Task: estimate the r2SCAN molecular dynamics result for one impact of a neutral 25 eV Ar atom on H-terminated Si(111) with 7.8 H per nm² replaced by Br (normal incidence, aimed 0.1 Å from the highest Si atom, on a line passing 0.10 Å from an Br 2.2 Å above the top and 0.10 Å from an Si at the top, slab at 0 K, depths below the host's highest atom, negative above it) (remark: one trajectory, not a mean).
Answer: kinetic energy of the impinging particle at a simulation time of 48.1 fs 4.70 eV